{"formula": "GaN (hexagonal, P63mc) with 2.78% Y occupancy on the Ga site (1.2×10²¹ cm⁻³)", "case": "neutral dopants in a periodic supercell, undoped r2SCAN lattice parameters, without SOC", "xc": "LAK on r2SCAN geometries", "remark": "the same calculation in HSE06 missed its lab check", "calculated Δ(E_C − E_V) on doping for the host-like band edges [eV]": 0.089}
{"formula": "α-Al2O3", "sg": "R-3c", "case": "Cl on O's site next to Si on Al's site, charge +1, spin 1/2, about C1 symmetry, nucleus: O with 1 Si at 1.72 Å and 3 Al at 1.89 to 2.15 Å, 1.72 Å from the atom with the most spin", "xc": "PBEsol on HSE06 geometries", "remark": "this charge is never the stable one; the sign means little, as η is near 1", "eQV_zz/h at the ¹⁷O nucleus [MHz]": -2.81}